First-principles data

Task: estimate the LDA result for the point defect Pd_Pt (next to 6 Te) in Pt2Te3 [R-3m] (sublattice concentration 1/16).
Answer: density of states within about 0.4 eV of the Fermi energy 0.377 states/eV per atom

Task: estimate the r2SCAN result for RhCuSrSb2 [P4/nmm].
Answer: cell volume per atom 22.4 Å³/atom

Task: estimate the HSE06 result for AuCu2Ag5 [Pmm2].
Answer: calculated bandgap 0.00 eV

Task: estimate the GAM result for ZnCdMgSe3(10-10) surface [P63mc] (thickness t = 7.2 Å).
Answer: ionization potential (IP) 5.65 eV